First-principles data

zinc blende Si0.5Ge0.5, complex of the silicon vacancy and substitutional phosphorus on the germanium site, ordered alloy, lowest-energy configuration for each charge state by DFT-HSE06 (remark: it may have changed its form; not checked against measurements) → transition level above the valence band top at -1% strain under uniaxial stress along [110] in the most favourable orientation (+1/0) 0.014 eV
single gas-phase pair of neutral Hf and Pt atoms, lowest electronic state found, relative to the separated-atom limit by scalar-relativistic Hartree-Fock (remark: not checked against measurements; lacks spin-orbit coupling, which matters here) → interaction energy (1.1 Å apart) 173.4 eV, interaction energy (1.2 Å apart) 106.8 eV, interaction energy (1.3 Å apart) 66.00 eV, interaction energy (1.4 Å apart) 40.61 eV, interaction energy (1.5 Å apart) 24.78 eV, interaction energy (1.6 Å apart) 14.69 eV
Sc3MgRu2 (P4/mmm, no. 123), r2SCAN-relaxed structure by PBEsol + Boltzmann transport with a constant mean free path (remark: the same calculation in r2SCAN missed its lab check) → apparent carrier density from the size of the mean Hall coefficient at 295 K 2.38 ×10²² cm⁻³, Hall mobility at 295 K per nm of mean free path 2.18 cm²/(V s)
the gas-phase dissociative ionization e⁻ + TiClBr3 → TiBr3⁺ + Cl + 2 e⁻ by CCSD(T)//ωB97X-D3(BJ) (remark: not checked against measurements; some of this molecule's thresholds have a large triples correction) → thermochemical threshold energy at 0 K 12.51 eV
a-InGaZnO4 at a low density of 5.24 g/cm³, O atom (bonded to 2 In and 2 Zn; 3.13 Å from the defect) at an O vacancy holding one H (charge +1; as H on metal; the missing O was bonded to 1 In, 1 Ga and 1 Zn; nearest metals Ga at 1.5 Å, Zn at 2.4 Å, In at 3.3 Å, Zn at 3.4 Å and Zn at 3.4 Å) by HSE06 on r2SCAN geometries (remark: such values missed their lab check; a learned potential made the glass) → quadrupole coupling C_Q of ¹⁷O 3.07 MHz
fcc Cu(111) with a single O adatom per supercell, slab supercell with a 89 Å² surface area per side by DFT-r2SCAN (remark: not checked against measurements) → fraction of reflected electrons that keep their in-plane wavevector 0.57, fraction of electrons reflected into another band 0.00
adsorbate-free Ru(0001), C atom (bonded to 3 H and C; one of 2 alike) of intact adsorbed AlMe2(OiPr), adsorbate coverage of 0.99 per nm² by r2SCAN ΔSCF on r2SCAN+rVV10 geometries (remark: its lab check passed, but had no case like this; at best metastable, as a reacted form is lower) → core-level C 1s binding energy (from the Fermi level, calibrated to one measured line) 284.76 eV
H2S adsorbed on α-cristobalite SiO2(101) with 4.9 OCH3 per nm², coverage 0.61 per nm², intact by RPBE-D3//r2SCAN+rVV10 (remark: not checked against measurements; distant slab atoms move, so it may depend on the cell's size) → adsorption energy (negative if bound) -0.28 eV
silicon, complex of a silicon vacancy and carbon at a substitutional site, ground-state configuration in each charge state by DD-r2SCAN → relaxation volume (charge -1, Fermi level at the valence band top) -31.5 Å³, relaxation volume (charge -1, Fermi level at the conduction band bottom) -28.8 Å³, slope of the formation energy with tensile biaxial strain in the (001) plane (charge -1, Fermi level at the valence band top, minimum over orientations) 196 meV/%, slope of the formation energy with tensile biaxial strain in the (001) plane (charge -1, Fermi level at the valence band top, maximum over orientations) 348 meV/%, slope of the formation energy with tensile strain under uniaxial stress along [110] (charge -1, Fermi level at the valence band top, minimum over orientations) 24 meV/%, slope of the formation energy with tensile strain under uniaxial stress along [110] (charge -1, Fermi level at the valence band top, maximum over orientations) 301 meV/%
θ-Al2O3 (C2/m), F on O's site next to a vacancy of O, in its lowest form at each charge by DFT-HSE06 (remark: not checked against measurements) → relaxation volume (charge 0) 1.2 Å³
acid ionization [FeF3(H2O)3](aq) ⇌ H⁺(aq) + [FeF3(OH)(H2O)2]⁻(aq) by ωB97M-V/SMD//B3LYP-D4 with no outer waters and a literature proton hydration energy (remark: this method missed its lab check; the method's mean absolute error on like measurements is 4.1 log units) → pKa at 25 °C 5.3, standard Gibbs energy of reaction at 25 °C 30.2 kJ/mol
Pca21-phase Hf0.5Zr0.5O2 with silicon on 6.25% of its cation sites and charge-uncompensated vacancies on 1.56% of its O sites, no applied stress, random alloy modelled by one Hf15Zr15Si2O63 SQS, single-domain, axis convention: 1 the longest axis, 3 parallel to P on the fluorite-referenced branch by DFT-r2SCAN (remark: not checked against measurements; the polar phase is strongly distorted) → elastic constant C11 275 GPa, elastic constant C22 377 GPa, elastic constant C33 380 GPa, elastic constant C23 129 GPa, elastic constant C13 79 GPa, elastic constant C12 112 GPa
gas-phase dissociative electron attachment e⁻ + SiMeF → SiMe⁻ + F by PBE0-D3(BJ)//ωB97X-D3(BJ) (remark: not checked against measurements) → thermochemical threshold energy at 0 K 5.20 eV
gas-phase dissociative ionization e⁻ + Mo(allyl)(CO) → Mo(allyl)⁺ + CO + 2 e⁻ by CCSD(T)//ωB97X-D3(BJ) (remark: not checked against measurements; some of this molecule's thresholds have a large triples correction; a ground state's spin is unsure) → thermochemical threshold energy at 0 K 7.68 eV
gaseous Ru(MeCp)(dmpd)⁻, doublet, rearranged, anion of: (2,4-dimethylpentadienyl)(methylcyclopentadienyl)ruthenium by ωB97X-D3(BJ) (remark: the ion is at best metastable) → Hirshfeld charge on the Ru atom 0.27 e, Hirshfeld spin population on the Ru atom 0.69
HN(CH3)2 adsorbate on Si-terminated RhSi(011) with the MnP structure (lattice axes b < a < c) by rev-vdW-DF2 → shortest bond from adsorbate N to surface Si 1.98 Å, C-N bond length within the adsorbate 1.49 Å
the gas-phase dissociative electron attachment e⁻ + AuMe(CNMe) → Au(CNMe)⁻ (as loosely held pieces) + CH3, CNMe: methyl isocyanide by PBE0-D3(BJ)//ωB97X-D3(BJ) (remark: not checked against measurements) → thermochemical threshold energy at 0 K 1.89 eV
BaPt5 (P6/mmm, no. 191), r2SCAN-relaxed structure by LAK + Boltzmann transport with a constant mean free path (remark: not checked against measurements) → transverse orbital magnetoresistance Δρ/ρ (averaged over three axes, with field times mean free path at 100 T nm) 3.2 %, transverse orbital magnetoresistance Δρ/ρ (averaged over three axes, with field times mean free path at 1000 T nm) 59 %, longitudinal orbital magnetoresistance Δρ/ρ (averaged over three axes, with field times mean free path at 100 T nm) 1.3 %, longitudinal orbital magnetoresistance Δρ/ρ (averaged over three axes, with field times mean free path at 1000 T nm) 14 %
O-vacancy defect in an a-In-Ga-O film composition of In:Ga = 1:2 (atomic), structure 3, 180 atoms per cell by HSE06 (relaxed in HSE06) (remark: a learned potential made the glass; not checked against measurements; the RPA puts such levels lower in energy) → transition level below conduction band (+2/0, between each charge's most stable site) -0.11 eV
gas-phase NH3⁺ formation via e⁻ + Mo(CO)4(NH3) → Mo(CO)4 + NH3⁺ + 2e⁻ by r2SCAN-D4//ωB97X-D3(BJ) (remark: not checked against measurements) → thermochemical threshold energy at 0 K 11.22 eV
otherwise hydrogen-covered 4H-SiC(11-20), reaction Al(CH3)3(g) → Al(CH3)2* + CH3* (dissociative adsorption; Al(CH3)2 goes to the C atom and CH3 to the Si atom) at two bonded surface atoms (bare Si and bare C), lateral cell area of 1.07 nm² by r2SCAN+rVV10 (remark: this method missed its lab check on barriers; no saddle was found; the barrier from the intact adsorbed state is unknown) → activation barrier (from the start of the path) 0.00 eV
gas-phase dissociation ZnEt(CF3)⁻ → Zn(CF3) + C2H5⁻ by ωB97M-V//ωB97X-D3(BJ) (remark: not checked against measurements) → dissociation energy at 0 K 3.35 eV
chlorine substituting for oxygen in amorphous indium zinc oxide with In:Zn = 2:1, fourfold oxygen site, In–O bonds of 2.07, 2.15, 2.23 and 2.52 Å before substitution, εF at the CBM, ½Cl2 and ½O2 as references by DFT-HSE06 (remark: a learned potential made the glass; not checked against measurements; one site in one model; the ion has left its site, so it's more like an interstitial near a neutral vacancy; includes a lasting rearrangement of the glass) → formation energy (charge -1) 2.89 eV
metathesis reaction WOF4 + Si2H6 → WH(O)F3 + SiH3SiH2F in the gas phase by transition-state theory with Eckart tunneling on r2SCAN-D4//ωB97X-D3(BJ) (ωB97X-V for some structures) (remark: not checked against measurements) → log10 of the rate constant in cm³ molecule⁻¹ s⁻¹ (100 °C, high-pressure limit) -25.7, log10 of the rate constant in cm³ molecule⁻¹ s⁻¹ (200 °C, high-pressure limit) -23.2, log10 of the rate constant in cm³ molecule⁻¹ s⁻¹ (300 °C, high-pressure limit) -21.6, log10 of the rate constant in cm³ molecule⁻¹ s⁻¹ (400 °C, high-pressure limit) -20.5
sinoite (disilicon dinitride oxide), complex of the silicon vacancy and substitutional fluorine on the oxygen site, charge -1, spin 1, about C1 symmetry, nucleus: Si with 1 O at 1.62 Å and 3 N at 1.68 to 1.74 Å, 1.68 Å from the atom with the most spin by PBEsol on HSE06 geometries (remark: the isotropic part lacks core polarization) → isotropic ²⁹Si hyperfine coupling a 12.6 MHz, axial ²⁹Si hyperfine coupling b (A∥ = a + 2b) -1.12 MHz
copper dialuminide (I4/mcm, no. 140), substitutional gallium on the copper site by RPBE + defect scattering theory (remark: not checked against measurements) → residual resistivity in the dilute limit (averaged over directions) 0.935 μΩ cm per at.%
gaseous SiCpH2, name: (cyclopentadienyl)dihydridosilicon by ωB97M-V//ωB97X-D3(BJ) → Si 3p share of the orbital emptied by vertical ionization 63 %, C 2p share of the orbital emptied by vertical ionization 20 %, Si 3s share of the orbital emptied by vertical ionization 9 %, H 1s share of the orbital emptied by vertical ionization 6 %, root-mean-square radius of the orbital emptied by vertical ionization 2.0 Å
amorphous indium zinc oxide with an atomic In:Zn ratio of 1:3, O atom (neighbours Zn at 2.02 Å (which has 4 O), Zn at 2.04 Å (4 O), In at 2.13 Å (5 O), In at 2.57 Å (6 O), In at 2.62 Å (5 O); 1.77 Å from the defect) at an O vacancy (charge +2; the missing O was bonded to 3 In and 1 Zn; nearest metals In at 2.0 Å, In at 2.2 Å, In at 2.6 Å, Zn at 2.8 Å and Zn at 2.9 Å), broadened by 1 eV, energy scale aligned to the experimental peak of ZnO by r2SCAN with a full core hole (remark: such values missed their lab check; a learned potential made the glass; includes a lasting rearrangement of the glass) → onset of the O K-edge absorption (where the cross-section reaches 0.25 Mb) 531.12 eV, centroid of the O K-edge absorption (over 528 to 548 eV) 538.42 eV, peak energy of the O K-edge absorption (1st of 3 peaks) 532.6 eV, peak energy of the O K-edge absorption (2nd of 3 peaks) 537.4 eV, peak energy of the O K-edge absorption (3rd of 3 peaks) 547.1 eV
anatase-phase TiO2 with nitrogen substituting for 2 of the oxygen atoms and 1 oxygen vacancy in 8 formula units, most stable ordering identified (C2/m), optimized at zero stress, undistorted anatase axes labeled so that a ≤ b, single-domain state at 0 K and fixed strain by DFT-PBEsol (remark: the same calculation in r2SCAN+rVV10 missed its lab check) → mean static permittivity 47.0, static permittivity along a 35.1, static permittivity along b 82.4, static permittivity along c 23.5
gallium nitride (P63mc, no. 186), Ga-site Mn at a c-type TSD, screw dislocation, b = [0001], line parallel to b, lowest-energy core configuration found, 1 defect per 10.4 Å of dislocation length by HSE06 on r2SCAN geometries (remark: the same calculation in r2SCAN missed its lab check in Si) → binding energy to the dislocation (positive if they attract, Fermi level at mid-gap, charge +1 at the core and 0 in the bulk) 1.76 eV, binding energy to the dislocation (positive if they attract, charge +1) 2.52 eV, binding energy to the dislocation (positive if they attract, charge 0) 1.50 eV, binding energy to the dislocation (positive if they attract, charge -1) 1.05 eV
free-standing (-111) slab of monoclinic (P21/c) HfO2 with 6 cation layers, bare, doped with 1 Si for Hf per 44 Å² cell, dopants in the middle layers by LDA on r2SCAN+rVV10 geometries (remark: not checked against measurements) → solution energy (taking up α-cristobalite and giving off monoclinic HfO2) 1.755 eV per Si, magnitude of the change on doping in the vacuum-level step 0.06 eV
amorphous In-Ga-Zn oxide (In:Ga:Zn = 2:3:1), In atom (neighbours O at 2.08, 2.20, 2.25, 2.32, 2.33 and 2.34 Å; nearest metal Ga at 3.04 Å; 4.57 Å from the defect) at an O vacancy (charge +1; the missing O was bonded to 2 In and 2 Ga; nearest metals Ga at 1.9 Å, In at 2.3 Å, Ga at 2.5 Å, In at 2.8 Å and In at 3.6 Å) by HSE06 on r2SCAN geometries (remark: not checked against measurements; a learned potential made the glass; it may ionize in a larger cell; this method's Ga and In couplings were 30 to 70% too small in two measured radicals; the isotropic part lacks core polarization; this form is never the stable one in HSE06) → isotropic ¹¹⁵In hyperfine coupling 60.7 MHz, principal ¹¹⁵In hyperfine value (smallest in size) 59.9 MHz, principal ¹¹⁵In hyperfine value (middle in size) 60.0 MHz, principal ¹¹⁵In hyperfine value (largest in size) 62.3 MHz